Calculated properties

| Crystal | Space group | Case | Theory | Calculated Eg^dir [eV] |
|---|---|---|---|---|
| lithium sulfide | Fm-3m, #225 | same cell size and shape as Li₂Se | GW (G0W0@PBE) | 5.400 |